DFT results

We ran GGA-PBE on a substitutional N atom (N_C) in a sheet of C (carbon) (substitution level 1/32) (remark: doubtful: the moment doesn't fit the electron count, so bands are partly filled on this k-mesh) and found that its total magnetization of the cell is 0.555 μB and its highest spin moment of any atom is 0.055 μB.
We ran HSE on the (001) surface of α-cristobalite-like CO2 [P41212] (7.0 Å film) and found that its calculated minimum direct band gap is 7.652 eV.
We ran PET-OMAD-S (machine-learned potential) on WTiAsP [Imm2, no. 44] and found that its Voigt–Reuss–Hill shear modulus is 103.7 GPa, its VRH Young's modulus is 260.6 GPa, its Poisson's ratio (Voigt–Reuss–Hill average) is 0.257, its isotropic aggregate VP is 5.859 km/s, its shear sound speed (polycrystalline) is 3.351 km/s and its Debye temperature from elastic constants is 447.7 K.
We ran PBE+D3(BJ) on the (11-20) surface of CdZnSeTe [P3m1] (4.4 Å film) and found that its ionization potential (IP) is 5.8 eV.
We ran GGA-PBEsol on the (010) surface of Sr3As4 [Fdd2] (13.3 Å film) and found that its calculated minimum direct band gap is 0.705 eV.
We ran SevenNet-0 (machine-learned potential) on HgMgSeTe [R3m, no. 160] and found that its bulk modulus B0 is 38 GPa.
When Mo3Ti2(100) [C2/m, no. 12] (6.3-Å-thick slab) is calculated with RPBE (remark: doubtful: it includes the strain energy of another functional's geometry), the surface energy γ is 2.3 J/m2.
We ran GGA-PBE on Sn4Cu [Ccce, no. 68] and found that its Debye temperature from elastic constants is 166.2 K.